Simulation summary

Calculations on the (110) surface of TiGeSi [F222] (6.3 Å film) with DFT (PBEsol) yield a mean NN distance of 2.454 Å, a film thickness t from the outermost nuclear positions of 5.926 Å and a minimum atomic pair distance r_min of 2.404 Å.
With r2SCAN meta-GGA, we obtain for a (10-10)-oriented hexagonal HfReSi surface [P-62m] (12.0-Å-thick slab) a mean NN distance of 2.558 Å, a film thickness t from the outermost nuclear positions of 10.55 Å and a minimum atomic pair distance r_min of 2.419 Å.
Calculations on a sheet of monoclinic AgInI4 [P2/m] (number of layers: 1) with PBE+D3(BJ) yield a mean NN distance of 2.937 Å, a thickness t measured between outermost atomic centres of 3.545 Å, a length of lattice vector a of 4.244 Å and a b-axis length of 7.335 Å.
Calculations on a (11-20)-oriented hexagonal CoCu surface [P-6m2] (3.7-Å-thick slab) with DFT (PBE) yield a mean NN distance of 2.358 Å, a film thickness t from the outermost nuclear positions of 2.494 Å and a minimum atomic pair distance r_min of 2.170 Å.
With r2SCAN meta-GGA, we obtain for a (111)-oriented cubic Ru2P surface [Fm-3m] (9.5-Å-thick slab) a mean NN distance of 2.369 Å, a film thickness t from the outermost nuclear positions of 7.770 Å and a minimum atomic pair distance r_min of 2.366 Å.
Calculations on the (11-20) surface of TiCu [P-6m2] (6.8 Å film) with DFT (PBE) yield a mean NN distance of 2.608 Å, a film thickness t from the outermost nuclear positions of 5.416 Å and a minimum atomic pair distance r_min of 2.575 Å.
Calculations on a (010)-oriented monoclinic ordered Ge0.5Si0.5O2 surface [Pc] (14.3-Å-thick slab) with DFT (PBE) yield a mean NN distance of 1.655 Å, a film thickness t from the outermost nuclear positions of 13.76 Å and a minimum atomic pair distance r_min of 1.625 Å.
Calculations on a sheet of trigonal ordered In0.5Ga0.5Se [P-3m1] (thickness of 4 layers) with PBE+D3(BJ) yield a mean NN distance of 2.572 Å, a thickness t measured between outermost atomic centres of 29.65 Å and an average interlayer spacing of 8.214 Å.
With DFT (PBE), we obtain for a (010)-oriented orthorhombic Ti3CoPd2Ge3 surface [Amm2] (11.5-Å-thick slab) a mean NN distance of 2.514 Å, a film thickness t from the outermost nuclear positions of 9.912 Å and a minimum atomic pair distance r_min of 2.401 Å.
Calculations on a (110)-oriented orthorhombic Fe2PtNi surface [Pmmm] (8.5-Å-thick slab) with DFT (PBEsol) yield a mean NN distance of 2.471 Å, a film thickness t from the outermost nuclear positions of 6.393 Å and a minimum atomic pair distance r_min of 2.422 Å.
With r2SCAN meta-GGA, we obtain for the (010) surface of Sc2InN3 [Immm] (6.9 Å film) a mean NN distance of 2.230 Å, a film thickness t from the outermost nuclear positions of 4.580 Å and a minimum atomic pair distance r_min of 2.191 Å.
With DFT (PBE), we obtain for a (001)-oriented FeSi-type RuSi surface [P2_13] (11.8-Å-thick slab) a mean NN distance of 2.406 Å, a film thickness t from the outermost nuclear positions of 10.17 Å and a minimum atomic pair distance r_min of 2.384 Å.
Calculations on a (110) film of Cr2Al (thickness ~8 Å, Mg replacing the outermost Al atoms) with DFT (PBEsol) yield a mean NN distance of 2.321 Å, a thickness t measured between outermost atomic centres of 7.700 Å and a dNN between a substituted site and the rest of the film of 2.773 Å.
With DFT (PBE), we obtain for a (0001)-oriented hexagonal Mn3Sn surface [P6_3/mmc] (4.3-Å-thick slab) a mean NN distance of 2.645 Å, a film thickness t from the outermost nuclear positions of 2.970 Å and a minimum atomic pair distance r_min of 2.606 Å.
Calculations on a (110) film of InAs (thickness ~9 Å, Sb replacing the outermost As atoms) with DFT (PBEsol) yield a mean NN distance of 2.650 Å, a thickness t measured between outermost atomic centres of 7.529 Å and a dNN between a substituted site and the rest of the film of 2.763 Å.
With DFT (PBE), we obtain for a (100)-oriented orthorhombic ordered Ta0.5Nb0.5N surface [Imm2] (4.4-Å-thick slab) a mean NN distance of 2.109 Å, a film thickness t from the outermost nuclear positions of 2.827 Å and a minimum atomic pair distance r_min of 2.048 Å.